DFT results

r2SCAN predicts that Mn2VSe3 (#193) has a maximum atomic magnetic moment μ_max of 4.33 Bohr magnetons, a J_s of 0.00 T and an energetic preference for ferromagnetism over the lowest-lying alternative ordering of -165 meV per magnetic atom. r2SCAN+rVV10 predicts that CsBa2Cl5 (#140) has a V/N of 32 Å³/atom. PBEsol predicts that NaTl3 (#221) has a volumetric mass density of 9.75 g/cm^3 and a density of states at the Fermi level of 0.56 per eV per atom. r2SCAN+rVV10 gives RbCuBr3Cl (#5) an enthalpy of formation of -1.0 eV atom⁻¹. PBE gives Hf3Ta3Ge2Si (P4/nmm) an enthalpy of formation of -0.6 eV atom⁻¹. r2SCAN gives LaRhPtGeSi (P4/nmm) a net magnetization of 0.0 μB per atom. r2SCAN gives CePd3Si2 (Imma) a V/N of 17 Å³/atom. r2SCAN predicts that Ba2CuNbO6 (#139) (spin-paired calculation) has a volumetric mass density of 6.44 g/cm^3, a cohesion energy of 5.66 eV atom⁻¹ and a density of states at the Fermi level of 0.119 per eV per atom.